Calculated properties

compound & case & functional & remark & integrated s spin density within the atom's PAW sphere [electrons] & p-orbital spin population in the atom's PAW sphere [electrons] \\
\hline
InGaZnO4 (amorphous, quench rate = 270 K/ps) & O atom (neighbours In at 2.06 Å (which has 4 O), In at 2.09 Å (6 O), Zn at 2.14 Å (5 O); 3.47 Å from the defect) at an O vacancy with one H 3.0 Å away (charge 0; as H on metal; the missing O was bonded to 1 In, 1 Ga and 1 Zn; the metals nearest to the vacant site are Zn at 1.7 Å, In at 2.1 Å, Ga at 2.5 Å, Zn at 3.2 Å and Zn at 3.5 Å) & r2SCAN meta-GGA & a learned potential made the glass; this form is never the stable one in HSE06 & 0.007 & 0.118 \\